Calculated properties

a-SiO2 (4.1 OH/nm²), reaction O-H* + HfCp2Me2 → O-Hf(C5H5)2Me* + CH4 (HfCp2Me2 = bis(cyclopentadienyl)dimethylhafnium) at a full inhibitor layer of butylphosphonic acid (bound by BuPO3H2 + OH* → PC4H10O3* + H2O; 3.4 per nm²), less one molecule per cell,, at a gas pressure of 10 Pa, in a 1.45 nm² simulation cell by transition-state theory on optB88-vdW//r2SCAN+rVV10 (remark: not checked against measurements; a higher saddle may lie on the way; one patch of a glass that a learned potential made; the slab has a lower form; with estimated vibrations) -> log10(k/s⁻¹) from the adsorbed state at 250 °C 3.3